Calculated properties

According to DFT (r2SCAN), SrNiZn2Ga (P4/mmm) has an orbital-resolved DOS at EF for Sr 4d (eV⁻¹ per Sr atom) of 1.15, an orbital-resolved DOS at EF for Ni 3d (eV⁻¹ per Ni atom) of 0.61, an orbital-resolved DOS at EF for Zn 3d (eV⁻¹ per Zn atom) of 0.010, an orbital-resolved DOS at EF for Ga 4s (eV⁻¹ per Ga atom) of 0.033 and an orbital-resolved DOS at EF for Ga 4p (eV⁻¹ per Ga atom) of 0.64.
According to DFT (r2SCAN), MnCu2Zn6 (C2/m) has a density of states at the Fermi level of 0.32 per eV per atom.
At the DFT (r2SCAN) level, TaTeO5 (P1) shows an average electron effective mass of 1.10 m0.
At the DFT (r2SCAN) level, Mg4Ag2Al (R-3m) shows an orbital-resolved DOS at EF for Ag 4d (eV⁻¹ per Ag atom) of 0.027 and an orbital-resolved DOS at EF for Al 3p (eV⁻¹ per Al atom) of 0.39.
At the DFT (r2SCAN) level, Cs4BiPa3O12 (Im-3m) shows a ΔE_hull of 19 meV per atom, a cohesive energy Ec of 5.68 eV/atom, a density of 7.94 g cm⁻³ and a formation enthalpy with spin-orbit coupling of -2.760 eV/atom.
According to DFT (r2SCAN), Sc4FePd3 (P4/mmm) has an average volume of scandium atoms by Bader partitioning of 11.0 Å^3, an average volume of iron atoms by Bader partitioning of 22.1 Å^3 and an average volume of palladium atoms by Bader partitioning of 24.5 Å^3.
According to r²SCAN+U, K3Ca2VF9 (P-3m1) has a ΔE_hull of 23 meV per atom and a density of 2.89 g cm⁻³.
According to r²SCAN+U, CaCuNiF6 (P4_2nm) has a mean atomic volume of 12.6 Å³/atom.